Simulation summary

Y3ScZn2 in Pmc21
functional: DFT (r2SCAN)
reflectance at 450 nm: 49 %
reflectance at 550 nm: 53 %
reflectance at 633 nm: 54 %
reflectance at 650 nm: 55 %

Sr2CaUP4 in P2/m, no. 10
functional: r²SCAN+rVV10
formation energy per atom: -1.2 eV per atom

V4Ni5Rh4 in I4/m, no. 87
functional: DFT (r2SCAN)
vanadium 3d occupation number per atom: 3.8
occupied V 3d band centre relative to EF: -2.67 eV
nickel 3d occupation number per atom: 8.8
occupied Ni 3d band centre relative to EF: -2.34 eV
rhodium 4d occupation number per atom: 8.2
occupied Rh 4d band centre relative to EF: -3.37 eV

CsLi2As in Pmmn
functional: r²SCAN+rVV10
effective mass of electrons: 0.29 m_e

SrPd2SnSb in P4/nmm, no. 129
functional: DFT (r2SCAN)
volume: 23 A^3/atom

Cs3Hg2CdF9 in P-3m1, no. 164
functional: DFT (r2SCAN)
me* in the ab plane: 0.40 m_e
electron effective mass along the c axis: 0.43 m_e

C12H15N2O4Re in P-1
functional: r²SCAN+rVV10
nitrogen 2p occupation number per atom: 3.1
occupied N 2p band centre relative to the VBM: -5.67 eV
hydrogen 1s occupation number per atom: 0.7
occupied H 1s band centre relative to the VBM: -5.24 eV
rhenium 5d occupation number per atom: 3.9
occupied Re 5d band centre relative to the VBM: -4.76 eV

CsLuMo2O8 in P-3m1, no. 164
functional: hybrid DFT (HSE06)
theoretical energy band gap: 5.6 eV

MgAu3 in Cmcm, no. 63
functional: DFT (r2SCAN)
unscreened plasma frequency: 5.33 eV
r.m.s. Fermi speed: 8.53 ×10⁵ m/s
λ × ρ0: 15.9 ×10⁻¹⁶ Ω m²
minimum unscreened plasma frequency: 4.83 eV
Drude plasma energy (maximum over directions): 6.01 eV
resistivity–mean free path product along the best axis: 13.0 ×10⁻¹⁶ Ω m²

Ti3VPt12 in P4/mmm, no. 123
functional: DFT (r2SCAN)
density of states at the Fermi energy: 0.37 per eV per atom

Y6AlTe3Se2 in C2/m, no. 12
functional: r²SCAN+rVV10
tellurium 5p occupation number per atom: 4.5
occupied Te 5p band centre relative to EF: -4.20 eV
selenium 4p occupation number per atom: 4.6
occupied Se 4p band centre relative to EF: -5.15 eV

Cs3HgF6 in P2_1/c, no. 14
functional: DFT (r2SCAN)
volume: 23 A^3/atom

InCrSnF6 in P3m1, no. 156
functional: r²SCAN+U+rVV10
B0: 25 GPa

MnPd2Te6 in C2/m, no. 12
functional: r²SCAN+rVV10
net magnetization: 0.17 T
Fermi-level spin polarization: 44 %

KNaVO3 in C2/c
functional: r²SCAN+U shifted to the HSE06 gap
refractive index n along [100] at λ = 589 nm: 1.74
refractive index at 589 nm normal to the ab plane: 1.87
refractive index for 589 nm light polarised parallel to the b-axis: 1.92

KLi2PaBr8 in C2/m
functional: r²SCAN+rVV10 shifted to the HSE06 gap
static refractive index n(0): 1.82
optical dielectric constant: 3.30
real part of the complex refractive index at 589 nm: 1.89
long-wavelength Δn: 0.023
birefringence at 589 nm: 0.022
threshold energy for direct absorption of 1 per micrometer: 2.93 eV

Na2In2TeS6 in C2/m, no. 12
functional: hybrid DFT (HSE06)
theoretical direct gap Eg^dir: 2.64 eV
bandgap calculated with spin–orbit coupling (SOC): 2.10 eV
theoretical Eg^dir (with SOC): 2.50 eV

lead(IV) sulfide (PbS2) in Pa-3, no. 205
functional: r²SCAN+rVV10 shifted to the HSE06 gap
α at 589 nm (direct transitions only): 13 per μm
η_max of an ideal 0.5 μm thick solar cell (direct transitions only): 18.6 %

SnP4 in P2_1/c, no. 14
functional: DFT (r2SCAN)
average Sn Bader charge: 0.84 e
average P Bader charge: -0.21 e

Ti4InPN2 in P-6m2, no. 187
functional: DFT (r2SCAN)
reflectance at 450 nm: 51 %
reflectance at 550 nm: 53 %
reflectance at 633 nm: 55 %
reflectance at 650 nm: 54 %

LaNiPdSbAs in P4/nmm, no. 129
functional: DFT (r2SCAN)
ε2 at 3 eV excluding the intraband (Drude) term: 11
ε2 at 5 eV excluding the intraband (Drude) term: 7.4

Ba2In3Al4Sn in P-4m2, no. 115
functional: DFT (r2SCAN)
average Bader volume per Ba atom: 28.4 Å³
average Bader volume per In atom: 32.7 Å³
average Bader volume per Al atom: 20.0 Å³
average Bader volume per Sn atom: 34.4 Å³

La2Co3Sn in R-3m, no. 166, 119Sn Mössbauer parameters
functional: DFT (r2SCAN)
δIS (Sn, rel. to CaSnO3 or SnO2): 1.74 mm/s
nuclear quadrupole splitting of Sn: -1.07 mm/s
main component Vzz of the EFG tensor at Sn: 12.9 ×10²¹ V/m²
EFG asymmetry parameter η at the Sn site: 0.00

NaCeP4O12 in P2_1/c, no. 14
functional: r²SCAN+U shifted to the HSE06 gap
threshold energy for direct absorption of 1 per micrometer: 6.85 eV
theoretical optical absorption onset relative to Eg: 2.05 eV
threshold energy for direct absorption of 10 per micrometer: 10.02 eV
α at 589 nm (direct transitions only): 0.00 per μm
η_max of an ideal 0.5 μm thick solar cell (direct transitions only): 0.0 %